Computed values

LAK on r²SCAN geometries predicts that heavily doped Ge (Fd-3m) with Sb substituting for 0.781% of the host atoms (3.4×10²⁰ cm⁻³) (neutral dopants arranged periodically, fixed undoped r2SCAN cell, without spin-orbit interaction, E_c evaluated at L) (remark: not checked against measurements) has a Fermi level position above the conduction band edge of the undoped host in the rigid-band approximation (RBA) at the same electron count of 0.271 eV and a Fermi-level DOS of the undoped crystal in the rigid-band approximation (RBA) at the same electron density n of 2.1e+21 per eV per cm³.

TASK on r²SCAN geometries predicts that GaAs (F-43m) with S on 3.12% of the As sites (6.9×10²⁰ cm⁻³) (periodic array of neutral dopants, at the undoped r2SCAN lattice, no spin-orbit coupling) (remark: not checked against measurements; the sampled k-points may miss some valleys) has an electron Fermi energy referenced to the conduction band edge of 0.683 eV.

r2SCAN predicts that hafnium-doped R3m InGaZnO₄ with a dopant concentration of 1.4×10²¹ cm⁻³ (11.1% of the indium sites) (layered Ga/Zn ordering, periodically repeated neutral impurities of C_s symmetry, r2SCAN lattice of the pure host crystal, spin-orbit coupling not included) (remark: not checked against measurements; another form is close in energy, and other methods may prefer it) has a Fermi level position above the conduction band edge of the undoped host in the rigid-band approximation (RBA) at the same electron count of 1.338 eV and a Fermi-level DOS of the undoped crystal in the rigid-band approximation (RBA) at the same electron density n of 2.1e+21 per eV per cm³.

TASK on r²SCAN geometries gives GaN (hexagonal, P63mc) with 2.78% Te occupancy on the N site (1.2×10²¹ cm⁻³) (periodic dopants in the neutral charge state, lattice vectors of the r2SCAN-relaxed undoped host, spin-orbit effects omitted) (remark: not checked against measurements) an E_F − E_C (undoped host with the same number of electrons in jellium) of 1.334 eV.

HSE06 on r²SCAN geometries gives heavily doped Ge (Fd-3m) with P substituting for 0.781% of the host atoms (3.4×10²⁰ cm⁻³) (neutral dopants arranged periodically, fixed undoped r2SCAN cell, without spin-orbit interaction, E_c evaluated at L) (remark: not checked against measurements) a Fermi level position above the conduction band edge of the undoped host in the rigid-band approximation (RBA) at the same electron count of 0.293 eV and a Fermi-level DOS of the undoped crystal in the rigid-band approximation (RBA) at the same electron density n of 2e+21 per eV per cm³.

TASK on r²SCAN geometries predicts that heavily doped Ge (Fd-3m) with Sb substituting for 0.463% of the host atoms (2.0×10²⁰ cm⁻³) (neutral dopants arranged periodically, fixed undoped r2SCAN cell, without spin-orbit interaction, E_c evaluated at L) (remark: not checked against measurements; the sampled k-points may miss some valleys) has an electron Fermi energy referenced to the conduction band edge of 0.199 eV.

HSE06 on r²SCAN geometries predicts that 3C-SiC (F-43m) with P on 3.7% of the Si sites (1.8×10²¹ cm⁻³) (periodic array of neutral dopants, at the undoped r2SCAN lattice, no spin-orbit coupling) (remark: not checked against measurements) has a Fermi level position above the conduction band edge of the undoped host in the rigid-band approximation (RBA) at the same electron count of 0.728 eV and a Fermi-level DOS of the undoped crystal in the rigid-band approximation (RBA) at the same electron density n of 4.2e+21 per eV per cm³.

LAK on r²SCAN geometries predicts that hafnium-doped R3m InGaZnO₄ with a dopant concentration of 3.1×10²¹ cm⁻³ (25% of the indium sites) (crystalline, Ga and Zn in distinct layers, ordered neutral dopants, lattice constants fixed at pristine r2SCAN values, SOC neglected) (remark: not checked against measurements) has an electron Fermi energy referenced to the conduction band edge of 1.810 eV.

HSE06 on r²SCAN geometries gives ZnO (hexagonal, P63mc) with 6.25% Nb occupancy on the Zn site (2.6×10²¹ cm⁻³) (periodic dopants in the neutral charge state, lattice vectors of the r2SCAN-relaxed undoped host, spin-orbit effects omitted) (remark: not checked against measurements) an E_F − E_C (undoped host with the same number of electrons in jellium) of 1.854 eV.

r2SCAN gives germanium-doped R3m InGaZnO₄ with a dopant concentration of 1.4×10²¹ cm⁻³ (11.1% of the zinc sites) (crystalline, Ga and Zn in distinct layers, ordered neutral dopants, lattice constants fixed at pristine r2SCAN values, SOC neglected) (remark: not checked against measurements) an electron Fermi energy referenced to the conduction band edge of 1.868 eV.

HSE06 on r²SCAN geometries predicts that GaAs (F-43m) with Ge on 6.25% of the Ga sites (1.4×10²¹ cm⁻³) (periodic array of neutral dopants, at the undoped r2SCAN lattice, no spin-orbit coupling) (remark: not checked against measurements; the sampled k-points may miss some valleys) has an E_F − E_C (undoped host with the same number of electrons in jellium) of 0.833 eV.

r2SCAN predicts that Bi-substituted Si₃Ge (P-4m2, 0.694% of Si atoms replaced, dopant density 2.5×10²⁰ cm⁻³) (ordered alloy, periodic array of neutral dopants, site beside 2 Si and 2 Ge, at the undoped r2SCAN lattice, site symmetry mm2, no spin-orbit coupling) (remark: not checked against measurements; another form is close in energy, and other methods may prefer it) has a Fermi level position above the conduction band edge of the undoped host in the rigid-band approximation (RBA) at the same electron count of 0.253 eV and a Fermi-level DOS of the undoped crystal in the rigid-band approximation (RBA) at the same electron density n of 2.5e+21 per eV per cm³.

TASK on r²SCAN geometries predicts that Bi-substituted Si₃Ge (P-4m2, 2.08% of Si atoms replaced, dopant density 7.5×10²⁰ cm⁻³) (ordered alloy, periodic array of neutral dopants, site beside 2 Si and 2 Ge, at the undoped r2SCAN lattice, site symmetry mm2, no spin-orbit coupling) (remark: not checked against measurements; another form is close in energy, and other methods may prefer it) has a Fermi level position above the conduction band edge of the undoped host in the rigid-band approximation (RBA) at the same electron count of 0.456 eV and a Fermi-level DOS of the undoped crystal in the rigid-band approximation (RBA) at the same electron density n of 4e+21 per eV per cm³.

TASK on r²SCAN geometries gives GaAs (F-43m) with S on 6.25% of the As sites (1.4×10²¹ cm⁻³) (periodic array of neutral dopants, at the undoped r2SCAN lattice, no spin-orbit coupling) (remark: not checked against measurements; the Fermi level is uncertain; the sampled k-points may miss some valleys) an electron Fermi energy referenced to the conduction band edge of 0.879 eV.

LAK on r²SCAN geometries gives Ge (Fd-3m) with Sb on 1.56% of the Ge sites (6.8×10²⁰ cm⁻³) (periodic array of neutral dopants, at the undoped r2SCAN lattice, no spin-orbit coupling, conduction band edge taken at L) (remark: not checked against measurements) a Fermi level position above the conduction band edge of the undoped host in the rigid-band approximation (RBA) at the same electron count of 0.374 eV and a Fermi-level DOS of the undoped crystal in the rigid-band approximation (RBA) at the same electron density n of 4.8e+21 per eV per cm³.

TASK on r²SCAN geometries gives heavily bismuth-doped SiGe (F-43m, 1.5×10²¹ dopant atoms/cm³ on 6.25% of the germanium sites) (ordered alloy, neutral dopants in a periodic supercell, undoped r2SCAN lattice parameters, without SOC) (remark: not checked against measurements; the Fermi level is uncertain; the sampled k-points may miss some valleys) an electron Fermi energy referenced to the conduction band edge of 0.391 eV.

LAK on r²SCAN geometries gives antimony-doped R3m InGaZnO₄ with a dopant concentration of 1.4×10²¹ cm⁻³ (11.1% of the zinc sites) (crystalline, Ga and Zn in distinct layers, ordered neutral dopants, lattice constants fixed at pristine r2SCAN values, SOC neglected) (remark: not checked against measurements) an electron Fermi energy referenced to the conduction band edge of 0.849 eV.

TASK on r²SCAN geometries predicts that 3C-SiC (space group F-43m) doped with 1.8×10²¹ cm⁻³ Bi occupying 3.7% of the C sites (periodic dopants in the neutral charge state, lattice vectors of the r2SCAN-relaxed undoped host, spin-orbit effects omitted) (remark: not checked against measurements) has an electron Fermi energy referenced to the conduction band edge of 0.645 eV.

TASK on r²SCAN geometries gives GaAs:Si (F-43m, N_Si = 3.4×10²⁰ cm⁻³, 1.56% of Ga sites) (periodic dopants in the neutral charge state, lattice vectors of the r2SCAN-relaxed undoped host, spin-orbit effects omitted) (remark: not checked against measurements) a Fermi level position above the conduction band edge of the undoped host in the rigid-band approximation (RBA) at the same electron count of 0.539 eV and a Fermi-level DOS of the undoped crystal in the rigid-band approximation (RBA) at the same electron density n of 2.5e+21 per eV per cm³.

HSE06 on r²SCAN geometries predicts that InP:S (F-43m, N_S = 6.1×10²⁰ cm⁻³, 3.12% of P sites) (non-SOC calculation, ordered array of charge-neutral dopants, undoped r2SCAN+rVV10 cell parameters) (remark: not checked against measurements; the Fermi level is uncertain; the sampled k-points may miss some valleys) has an electron Fermi energy referenced to the conduction band edge of 1.041 eV.

HSE06 on r²SCAN geometries gives heavily selenium-doped InP (F-43m, 1.2×10²¹ dopant atoms/cm³ on 6.25% of the phosphorus sites) (non-SOC calculation, ordered array of charge-neutral dopants, undoped r2SCAN+rVV10 cell parameters) (remark: not checked against measurements) a Fermi level position above the conduction band edge of the undoped host in the rigid-band approximation (RBA) at the same electron count of 1.088 eV and a Fermi-level DOS of the undoped crystal in the rigid-band approximation (RBA) at the same electron density n of 7.3e+21 per eV per cm³.

r2SCAN gives β-Ga₂O₃ (C2/m) with substitutional Ge_Ga at a concentration of 3.2×10²¹ cm⁻³ (8.33% of Ga sites) (ordered array of neutral impurities, 4 nearest-neighbor O, pure host's r2SCAN lattice, local symmetry C_s, spin-orbit coupling neglected) (remark: not checked against measurements; another form is close in energy, and other methods may prefer it) a Fermi level position above the conduction band edge of the undoped host in the rigid-band approximation (RBA) at the same electron count of 1.895 eV and a Fermi-level DOS of the undoped crystal in the rigid-band approximation (RBA) at the same electron density n of 3.6e+21 per eV per cm³.

r2SCAN predicts that 4H-SiC (P63mc) doped with 7.6×10²⁰ cm⁻³ P (1.56% of the C sublattice) (r2SCAN cell dimensions of the dopant-free crystal, periodic neutral dopants, h site 4-fold coordinated by Si, local point group 3m, spin-orbit effects excluded) (remark: not checked against measurements; another form is close in energy, and other methods may prefer it) has a Fermi level position above the conduction band edge of the undoped host in the rigid-band approximation (RBA) at the same electron count of 0.290 eV and a Fermi-level DOS of the undoped crystal in the rigid-band approximation (RBA) at the same electron density n of 5.7e+21 per eV per cm³.

LAK on r²SCAN geometries gives zirconium-doped R3m InGaZnO₄ with a dopant concentration of 3.1×10²¹ cm⁻³ (25% of the indium sites) (crystalline, Ga and Zn in distinct layers, ordered neutral dopants, lattice constants fixed at pristine r2SCAN values, SOC neglected) (remark: not checked against measurements) a Fermi level position above the conduction band edge of the undoped host in the rigid-band approximation (RBA) at the same electron count of 1.952 eV and a Fermi-level DOS of the undoped crystal in the rigid-band approximation (RBA) at the same electron density n of 3.4e+21 per eV per cm³.

r2SCAN gives 4H-SiC (P63mc) doped with 3.8×10²⁰ cm⁻³ As (0.781% of the Si sublattice) (periodic supercell, dopant charge state q = 0, k site next to 4 C, undoped r2SCAN cell parameters, site point group 3m, SOC not included) (remark: not checked against measurements; another form is close in energy, and other methods may prefer it; the Fermi level is uncertain) an electron Fermi energy referenced to the conduction band edge of 0.200 eV.

TASK on r²SCAN geometries predicts that InP:Se (F-43m, N_Se = 3.1×10²⁰ cm⁻³, 1.56% of P sites) (non-SOC calculation, ordered array of charge-neutral dopants, undoped r2SCAN+rVV10 cell parameters) (remark: not checked against measurements; the sampled k-points may miss some valleys) has an E_F − E_C (undoped host with the same number of electrons in jellium) of 0.643 eV.

HSE06 on r²SCAN geometries predicts that Sn-substituted In₂O₃ (Ia-3, 3.12% of In atoms replaced, dopant density 9.5×10²⁰ cm⁻³) (periodic neutral impurity centers of point group -3, first coordination shell of 6 O, pristine r2SCAN lattice vectors, non-SOC calculation) (remark: not checked against measurements; another form is close in energy, and other methods may prefer it) has a Fermi level position above the conduction band edge of the undoped host in the rigid-band approximation (RBA) at the same electron count of 1.201 eV and a Fermi-level DOS of the undoped crystal in the rigid-band approximation (RBA) at the same electron density n of 1.5e+21 per eV per cm³.

LAK on r²SCAN geometries predicts that GaAs (F-43m) with Si on 6.25% of the Ga sites (1.4×10²¹ cm⁻³) (periodic array of neutral dopants, at the undoped r2SCAN lattice, no spin-orbit coupling) (remark: not checked against measurements; the sampled k-points may miss some valleys) has an E_F − E_C (undoped host with the same number of electrons in jellium) of 0.697 eV.

TASK on r²SCAN geometries predicts that ZnO (P63mc) with Sb on 2.78% of the Zn sites (1.2×10²¹ cm⁻³) (periodic array of neutral dopants, at the undoped r2SCAN lattice, site symmetry 3m, no spin-orbit coupling) (remark: not checked against measurements; another form is close in energy, and other methods may prefer it) has an electron Fermi energy referenced to the conduction band edge of 0.796 eV.

LAK on r²SCAN geometries gives InP (F-43m) with S on 6.25% of the P sites (1.2×10²¹ cm⁻³) (periodic array of neutral dopants, at the undoped r2SCAN+rVV10 lattice, no spin-orbit coupling) (remark: not checked against measurements; the band is ill-defined at some k-points; the sampled k-points may miss some valleys) an electron Fermi energy referenced to the conduction band edge of 0.900 eV.

TASK on r²SCAN geometries gives tin-doped R3m InGaZnO₄ with a dopant concentration of 3.1×10²¹ cm⁻³ (25% of the indium sites) (crystalline, Ga and Zn in distinct layers, ordered neutral dopants, lattice constants fixed at pristine r2SCAN values, SOC neglected) (remark: not checked against measurements; the Fermi level is uncertain) an electron Fermi energy referenced to the conduction band edge of 1.893 eV.

LAK on r²SCAN geometries predicts that Nb-substituted SnO₂ (P42/mnm, Sn-site dopant fraction x = 6.25%, N_Nb = 1.7×10²¹ cm⁻³) (periodic dopants in the neutral charge state, lattice vectors of the r2SCAN-relaxed undoped host, spin-orbit effects omitted) (remark: not checked against measurements; dopant states pin the Fermi level, so the carrier count is an estimate) has an electron Fermi energy referenced to the conduction band edge of 0.319 eV.